1. isolated Pd adatom on Cu(110): transition-state theory on PBEsol with r²SCAN+rVV10's prefactor (remark: the same calculation in r2SCAN+rVV10 missed its lab check on barriers) hopping rate per path in the easiest direction at 25 °C 450000 s⁻¹, hopping rate per path in the easiest direction at 100 °C 9.8e+06 s⁻¹, hopping rate per path in the easiest direction at 250 °C 3.3e+08 s⁻¹, hopping rate per path in the easiest direction at 400 °C 2.3e+09 s⁻¹
2. isolated Ga adatom on Ag(111): transition-state theory on RPBE with r²SCAN+rVV10's prefactor (remark: the same calculation in r2SCAN+rVV10 missed its lab check on barriers; only a scale, as the barrier is under 3 kT) hopping rate per path in the easiest direction at 25 °C 4.2e+11 s⁻¹, hopping rate per path in the easiest direction at 100 °C 5.3e+11 s⁻¹, hopping rate per path in the easiest direction at 250 °C 6.8e+11 s⁻¹, hopping rate per path in the easiest direction at 400 °C 7.9e+11 s⁻¹
3. a single Y adatom on Al(111): transition-state theory on PBEsol with r²SCAN+rVV10's prefactor (remark: the same calculation in r2SCAN+rVV10 missed its lab check on barriers; only a scale, as the barrier is under 3 kT) hopping rate per path in the easiest direction at 400 °C 1.2e+11 s⁻¹
4. Ag/Pt(111) (single adatom, 1.5% biaxial compression): transition-state theory on PBEsol with r²SCAN+rVV10's prefactor (remark: not checked against measurements; only a scale, as the barrier is under 3 kT) hopping rate per path in the easiest direction at 250 °C 1.1e+11 s⁻¹, hopping rate per path in the easiest direction at 400 °C 1.9e+11 s⁻¹
5. single adatom of Cl on a one-layer-thick WS₂ sheet: transition-state theory on rev-vdW-DF2 (remark: the same calculation in r2SCAN+rVV10 missed its lab check on barriers; the prefactor is assumed, and may be tenfold off; only a scale, as the barrier is under 3 kT) hopping rate per path in the easiest direction at 400 °C 7.5e+11 s⁻¹
6. isolated Cl adatom on Ir(110): transition-state theory on r²SCAN+rVV10 with PBEsol's prefactor (remark: this method missed its lab check on barriers; the program warned about an electronic state; the slab's magnetism may be an artefact) hopping rate per path in the easiest direction at 25 °C 7.5e+07 s⁻¹, hopping rate per path in the easiest direction at 100 °C 8e+08 s⁻¹, hopping rate per path in the easiest direction at 250 °C 1.2e+10 s⁻¹, hopping rate per path in the easiest direction at 400 °C 5.3e+10 s⁻¹
7. isolated Ge adatom on Zr(0001): transition-state theory on RPBE with PBEsol's prefactor (remark: the same calculation in r2SCAN+rVV10 missed its lab check on barriers; the program warned about an electronic state; the slab's magnetism may be an artefact; only a scale, as the barrier is under 3 kT) hopping rate per path in the easiest direction at 250 °C 3.9e+11 s⁻¹, hopping rate per path in the easiest direction at 400 °C 6.4e+11 s⁻¹
8. a single In adatom on Rh(110): transition-state theory on r²SCAN+rVV10 with PBEsol's prefactor (remark: this method missed its lab check on barriers; the slab's magnetism may be an artefact) hopping rate per path in the easiest direction at 25 °C 1.2e+07 s⁻¹, hopping rate per path in the easiest direction at 100 °C 1.3e+08 s⁻¹, hopping rate per path in the easiest direction at 250 °C 2e+09 s⁻¹, hopping rate per path in the easiest direction at 400 °C 9e+09 s⁻¹